Calculated properties

With rev-vdW-DF2, we obtain for the band of the antisymmetric deformation of CH3 bonded to Al (2 modes per cell) at the reacting site after the step AlMe2* → AlMe* + Me* (earlier: AlMe3 monomer dissociates at its bond to Me) on bare amorphous InGaZnO4 (1.2 nm² cell) (remark: not checked against measurements; one small patch, and a learned potential made the glass; the product may have lower forms) a per-cell infrared absorption intensity for light polarized normal to the surface of 1.2 km/mol.

Calculations on a single Co adatom at an A step (with a square microfacet) of Ag(111) with r2SCAN+rVV10 yield an energy at the lower step edge relative to the terrace of -0.717 eV.

With HSE06 on r2SCAN geometries, we obtain for a Ga atom (bonded to 4 O at 1.82 to 1.90 Å) in amorphous In-Ga-Zn oxide (In:Ga:Zn = 2:1:3) (defect-free, quenched sample 4) (remark: such values missed their lab check; a learned potential made the glass; the sign means little, as η is near 1) a C_Q (e²qQ/h) of ⁷¹Ga of 14.7 MHz.

Calculations on AlI3* on Al/Cu-terminated η2-CuAl(001), Miller indices in the b < c < a setting with RPBE//rev-vdW-DF2 (remark: the same calculation in rev-vdW-DF2 missed its lab check) yield an adsorption energy (negative values indicate binding) of -1.45 eV and a formation energy relative to Al(s), HI(g) and H2(g) of -4.13 eV.

With rev-vdW-DF2, we obtain for C incorporated interstitially just under the mixed Si–Ti termination of TiSi(210) (axes b < c < a, 1.0 C atoms/nm², most stable site up to 2.15 Å deep) (remark: a host atom moved far off its site) a C vib. freq. (fixed host, min. of 3 modes) of 304 cm⁻¹, a median of the three carbon vibration frequencies in the rigid-lattice approximation of 325 cm⁻¹ and a C vib. freq. (fixed host, max. of 3 modes) of 628 cm⁻¹.

With DFT (r2SCAN), we obtain for a Zn atom (bonded to 4 O; 3.63 Å from the defect) at an O vacancy (charge +2; the missing O was bonded to 1 In, 1 Ga and 1 Zn; nearest metals Ga at 1.9 Å, Zn at 2.0 Å, In at 2.6 Å, Ga at 3.3 Å and Ga at 3.3 Å) in amorphous In-Ga-Zn-O (In:Ga:Zn = 2:1:2) (remark: such values missed their lab check; a learned potential made the glass; includes a lasting rearrangement of the glass) a ⁶⁷Zn quadrupolar coupling constant C_Q of 24.8 MHz and a η_Q of 0.78.

With hybrid DFT (HSE06), we obtain for Ga interstitial near the amorphous Al2O3/amorphous InGa3Zn2O8 interface (1.3 Å into the amorphous InGa3Zn2O8 from interface 1, bonded to 4 O at charge +3, bonded to 1 Ga + 3 O at charge +1) (remark: one site in one model; includes a wider rearrangement of the stack; the defect moves or rebonds away from this site; not converged with the cell's size; an unsure charge correction; this method missed its lab check) an effective correlation energy U_eff at charge state +2 of -2.23 eV.

Calculations on Os dissolved in W (Pm-3n) with optB86b-vdW on r2SCAN geometries (remark: the same calculation in r2SCAN missed its lab check on differences between solutes) yield an activation energy for vacancy-mediated diffusion at equilibrium, referenced to the most stable site of 6.76 eV.